crystal & space group & method & electron effective mass [m₀] \\
\hline
Cu₂HgSiS₄ & I4̄2m & r²SCAN+D3(BJ) & 0.19 \\
RbTlCu₄Cl₄I₂ & Pm & DFT-PBEsol & 0.61 \\